DFT results

compound	symmetry	system	theory	result
InCuAu2(100)	No. 139	slab thickness = 6.3 Å	DFT-r2SCAN	surface energy γ 0.88 J m-2
SnCuAg	No. 139	-	DFT-HSE06	density of states within about 0.2 eV of the Fermi energy 0.253 states/eV per atom